First-principles data

crystal  system  functional  Wiberg bond order from Cu to F  lowest Wiberg bond order from Cu to water  highest Wiberg bond order from Cu to water
aqueous [CuF(H2O)2]  T-shaped, singlet  ωB97M-V/SMD//B3LYP-D4 with no outer waters  0.23  0.05  0.18